Q: What does GGA-PBE give for a silicon-for-aluminum substitution (Si_Al) in MgZnAl4O8 (I-4m2) (1 in 8)?
A: The length of lattice vector a is 5.806 Å, the unit-cell edge length c is 8.203 Å, the doped-site bond distance d_avg, averaged over the 6 nearest neighbours is 1.844 Å and the lattice volume change on a per-atom basis is 1.357 %.

Q: What does r²SCAN give for Cr substituting for V in TiVSi4 (P21/m) (1 in 4)?
A: The length of lattice vector a is 6.729 Å, the b-axis lattice constant is 3.588 Å, the unit-cell edge length c is 6.875 Å, the doped-site bond distance d_avg, averaged over the 10 nearest neighbours is 2.571 Å and the lattice volume change on a per-atom basis is -0.990 %.

Q: What does GGA-PBEsol give for gamma-SnF2 (P41212)?
A: The length of lattice vector a is 5.050 Å, the unit-cell edge length c is 8.247 Å, the calculated density is 4.950 g/cm³, the avg. NN distance rNN is 2.107 Å and the minimum nearest-neighbour distance is 2.107 Å.
In experiments on SnF2 (monoclinic, C2/c), the density is 4.87 g/cm³ (single crystal).

Task: estimate the PBE+D3(BJ) result for a chlorine-for-tellurium substitution (Cl_Te) (site 1 of 2) in Sn2SSeTe2 (P3m1) (1 in 8).
Answer: length of lattice vector a 3.922 Å, unit-cell edge length c 12.25 Å, doped-site bond distance d_avg, averaged over the 3 nearest neighbours 2.839 Å and lattice volume change on a per-atom basis -0.420 %

Q: What does LDA give for Ga3Nb3N8 (P-6)?
A: The length of lattice vector a is 8.344 Å and the unit-cell edge length c is 3.266 Å.

Task: estimate the GGA-PBE result for a lanthanum-for-barium substitution (La_Ba) in BaPd2P2 (P4/mmm) (25% La).
Answer: length of lattice vector a 4.262 Å, unit-cell edge length c 5.577 Å, doped-site bond distance d_avg, averaged over the 16 nearest neighbours 3.424 Å and lattice volume change on a per-atom basis -3.748 %

Task: estimate the GGA-PBE result for NaO (P-62m).
Answer: length of lattice vector a 6.279 Å and unit-cell edge length c 4.508 Å
When NaO (P-62m) is measured, a = 6.22, c = 4.47 Å (hexagonal).

Task: estimate the GGA-PBE result for WRuIr2O8 (Cmmm).
Answer: length of lattice vector a 6.502 Å, b-axis lattice constant 6.641 Å and unit-cell edge length c 6.190 Å